Calculated properties

Compound	Case	Theory	Remark	Harmonic vibrational frequency (intensity-weighted average) [cm⁻¹]
α-cristobalite SiO2(101) surface with 4.9 single silanol groups per nm²	band of the antisymmetric C-H stretch of CH3 bonded to N (the lower in wavenumber of 2 such; 7 modes per cell) at the reacting site before the step O-Mo(NMe2)3* → O-MoH(NMe2)2* + MeN=CH2 (earlier: Mo(NMe2)4 binds at O-H and loses NMe2 as HNMe2), slab model with a cell area of 1.6 nm²	rev-vdW-DF2	such values missed their lab check in r2SCAN+rVV10	2936